Simulation summary

Calculations on a neutral vacancy on the O sublattice in cadmium oxide (space group Imm2) (in-plane strain: -1% biaxial, plane: (110), cell size: 32 atoms, μ_O at the O-rich limit) with MACE-MPA-0 (machine-learned potential) yield a defect formation energy of 2.5 eV.
Calculations on a neutral vacancy on the Si sublattice in Ge<sub>3</sub>N<sub>8</sub>Si<sub>3</sub> (space group P-6) (relative to the pure elements, supercell of 28 atoms) with MACE-MPA-0 (machine-learned potential) yield a defect formation energy of 11.4 eV.
Calculations on a neutral O interstitial in B1 gallium nitride (32-atom host supercell, Ga-rich regime) with r²SCAN+D3(BJ) (remark: doubtful: it includes the strain energy of another functional's geometry) yield a defect formation energy of 0.3 eV.
Calculations on a neutral vacancy on the C sublattice (site 3 of 4) in C<sub>7</sub>Ta<sub>5</sub>Zr<sub>2</sub> (space group P-1) (relative to the pure elements, supercell of 28 atoms) with r2SCAN yield a defect formation energy of 0.8 eV.
Calculations on a neutral Cr vacancy in C40 CrSi2 (space group P6222) (27-atom cell, Si-rich) with SevenNet-0 (machine-learned potential) yield a defect formation energy of 0.8 eV.
Calculations on a neutral vacancy on the W sublattice in a sheet of tungsten disulfide (36-atom host supercell, S-rich regime) with revTPSS (remark: doubtful: it includes the strain energy of another functional's geometry) yield a defect formation energy of 4.3 eV.
With r2SCAN, we obtain for a neutral Si-on-Pt antisite defect in HfPtSi<sub>2</sub> (space group Pmc2<sub>1</sub>) (relative to the pure elements, supercell of 32 atoms) a defect formation energy of 2.3 eV.
Calculations on a neutral Sc vacancy (site 3 of 3) in Sc5InN6 (space group P-3m1) (48-atom cell, from the pure elements) with r2SCAN yield a defect formation energy of 10.3 eV.
Calculations on a neutral vacancy on the C sublattice in CHf<sub>2</sub>N (space group R-3m) (relative to the pure elements, supercell of 28 atoms) with r2SCAN yield a defect formation energy of 2.6 eV.
With SevenNet-l3i5+D3(BJ) (machine-learned potential), we obtain for a neutral F interstitial in Janus SSeSn (space group P3m1) (relative to the pure elements, supercell of 27 atoms) a defect formation energy of -1.8 eV.
Calculations on a neutral Si vacancy (site 2 of 3) in open-framework silicon (Si24) (space group Cmcm) (relative to the pure elements, supercell of 36 atoms) with PET-OMat-S (machine-learned potential) yield a defect formation energy of 3.7 eV.
Calculations on a neutral W-on-Mo antisite defect (site 1 of 3) in Mo<sub>3</sub>Se<sub>6</sub>Te<sub>2</sub>W (space group P3m1) (relative to the pure elements, supercell of 36 atoms) with PBE+D3(BJ) yield a defect formation energy of 0.5 eV.
With r²SCAN+rVV10, we obtain for a neutral vacancy on the Ta sublattice (site 2 of 3) in AlC<sub>4</sub>SiTa<sub>6</sub> (space group P-6m2) (relative to the pure elements, supercell of 48 atoms) (remark: doubtful: it includes the strain energy of another functional's geometry) a defect formation energy of 3.4 eV.
With PBEsol, we obtain for a neutral vacancy on the Se sublattice in CuNaSe (space group P4/nmm) (relative to the pure elements, supercell of 24 atoms) a defect formation energy of 2.6 eV.
Calculations on a neutral vacancy on the O sublattice (site 4 of 6) in Hf<sub>3</sub>NbO<sub>8</sub> (space group Pmm2) (relative to the pure elements, supercell of 24 atoms) with SevenNet-l3i5 (machine-learned potential) yield a defect formation energy of 4.5 eV.
With PBE+D3, we obtain for a neutral Al vacancy (site 2 of 2) in GaAl2Sb3 (space group P3m1) (24-atom cell, from the pure elements) (remark: doubtful: it includes the strain energy of another functional's geometry) a defect formation energy of 2.1 eV.
With rSCAN, we obtain for a neutral vacancy on the Se sublattice (site 2 of 2) in Ag<sub>3</sub>KSe<sub>2</sub> (space group C2/m) (relative to the pure elements, supercell of 36 atoms) (remark: doubtful: it includes the strain energy of another functional's geometry) a defect formation energy of 1.9 eV.
Calculations on a neutral vacancy on the Al sublattice in trititanium aluminide (space group P6<sub>3</sub>/mmc) (24-atom host supercell, Al-rich regime) with PET-OMat-S (machine-learned potential) yield a defect formation energy of 3.2 eV.
With r2SCAN, we obtain for a neutral O vacancy (next to 2 Al and 2 Co) in Co3Al2GeO8 (space group Imm2) (28-atom cell, from the pure elements) (remark: doubtful: it includes the strain energy of another functional's geometry) a defect formation energy of 5.2 eV.
With PBE, we obtain for a neutral vacancy on the Ba sublattice in As<sub>2</sub>BaPd<sub>2</sub> (space group P2/m) (relative to the pure elements, supercell of 30 atoms) (remark: doubtful: it includes the strain energy of another functional's geometry) a defect formation energy of 3.3 eV.
With MACE-MPA-0 (machine-learned potential), we obtain for a neutral B vacancy in SbBN2 (space group P-3m1) (32-atom cell, from the pure elements) (remark: doubtful: it includes the strain energy of another functional's geometry) a defect formation energy of 4.8 eV.
Calculations on a neutral Be-on-Zn antisite defect in BeSe<sub>2</sub>Zn (space group P3m1) (relative to the pure elements, supercell of 36 atoms) with PET-OMat-S (machine-learned potential) yield a defect formation energy of -0.3 eV.
With PBE, we obtain for a neutral vacancy on the K sublattice in buetschliite (C<sub>2</sub>CaK<sub>2</sub>O<sub>6</sub>) (relative to the pure elements, supercell of 33 atoms) a defect formation energy of 3.6 eV.
With MACE-MPA-0 (machine-learned potential), we obtain for a neutral Ga-on-P antisite defect (site 3 of 5) in AsGa<sub>6</sub>P<sub>5</sub> (space group P3m1) (relative to the pure elements, supercell of 36 atoms) a defect formation energy of 1.5 eV.
With PBEsol, we obtain for a neutral N vacancy (site 4 of 4) in Ti3Nb2CN4 (space group Cm) (30-atom cell, from the pure elements) a defect formation energy of 2.4 eV.
Calculations on a neutral S vacancy in Al4TeSe2S (space group P3m1) (32-atom cell, from the pure elements) with SevenNet-l3i5 (machine-learned potential) (remark: doubtful: it includes the strain energy of another functional's geometry) yield a defect formation energy of 3.4 eV.
With PBEsol, we obtain for a neutral Sb-on-As antisite defect (site 1 of 2) in As<sub>2</sub>B<sub>3</sub>Sb (space group P3m1) (relative to the pure elements, supercell of 24 atoms) a defect formation energy of 0.8 eV.
With r²SCAN+SOC, we obtain for a neutral vacancy on the Al sublattice in Al<sub>3</sub>Th (space group P6<sub>3</sub>/mmc) (24-atom host supercell, Th-rich regime) (remark: doubtful: it includes the strain energy of another functional's geometry) a defect formation energy of 0.8 eV.
With MACE-MPA-0 (machine-learned potential), we obtain for a neutral Sn-on-Ge antisite defect in Ge<sub>3</sub>N<sub>8</sub>Sn<sub>3</sub> (space group R-3m) (relative to the pure elements, supercell of 28 atoms) a defect formation energy of 0.5 eV.
Calculations on a neutral vacancy on the Ge sublattice (next to 4 Ge) in GeSi (space group P3m1) (24-atom host supercell, Ge-rich regime) with PBE (remark: doubtful) yield a defect formation energy of 2.2 eV.
Calculations on a neutral Se-on-Sn antisite defect (site 2 of 4) in S<sub>5</sub>Se<sub>3</sub>Sn<sub>4</sub> (space group P3m1) (relative to the pure elements, supercell of 36 atoms) with r²SCAN+rVV10 (remark: doubtful: it includes the strain energy of another functional's geometry) yield a defect formation energy of 2.2 eV.
Calculations on a neutral Nb vacancy in TiNbMoSi6 (space group P2) (36-atom cell, from the pure elements) with PET-OMat-S (machine-learned potential) yield a defect formation energy of 3.8 eV.